First-principles data

Ga1 Sb1 Se4 Sr1 (No. 40) by r²SCAN+rVV10 -> density 5.00 g cm⁻³, decomposition energy (negative if stable) 69 meV/atom, cohesive energy Ec 3.65 eV per atom
O6 Sc2 W1 (No. 150) by r2SCAN -> volume 11.7 Å³ per atom
I1 Nb1 O2 (No. 62) by r²SCAN+D4 -> density 5.34 g cm⁻³, decomposition energy (negative if stable) -18 meV/atom
NaSnN (P63mc) by r²SCAN, averaged at 300 K -> average effective mass of holes 1.14 m_0